Computed values

Y2SSe2 (Immm), (010) surface, film 8.4 angstroms in thickness by hybrid DFT (HSE06) => ionization energy 5.92 eV
Sn2PtS5Se, two-dimensional (2D) nanosheet by DFT (LDA) (remark: doubtful) => ionization energy 6.38 eV
Rb2AuCl (R-3m), (10-10) surface, film 8.1 angstroms in thickness by mBEEF => ionization energy 3.34 eV
BaCu2Se2 (Pnma), (010) surface, 8.3 Å film by HISS => ionization energy 4.57 eV